Calculated properties

hybrid DFT (HSE06) gives the complex formed by Ti on the Hf site and C on the O site (Ti_Hf–C_O) in monoclinic hafnium dioxide in P2₁/c (charge +1, spin 1/2, on the O site with 3 Hf at a mean 2.08 Å, about C1 symmetry, nucleus: Hf with 6 O at 2.04 to 2.24 Å and 1 C at 2.36 Å, 2.36 Å from the atom with the most spin) (remark: hardly checked against measurements for such a metal; this charge is never the stable one; the isotropic part lacks core polarization) a ¹⁷⁷Hf isotropic hyperfine parameter a_iso of 14.4 MHz and a ¹⁷⁷Hf anisotropic hyperfine parameter b (A∥ = a + 2b) of 2.12 MHz.